Calculated properties

CsBaBi (P4/nmm, no. 129), 3 GPa; r2SCAN meta-GGA; Debye temperature from elastic wave velocities 76.56 K
Hf3RuC2N2 (R-3m, no. 166), keeping the Hf3TaC2N2 lattice; r2SCAN meta-GGA (remark: doubtful: the average over energy may be far from the value at the Fermi level itself, and can even change the other way); density of states within about 0.2 eV of the Fermi energy 0.367 states/eV per atom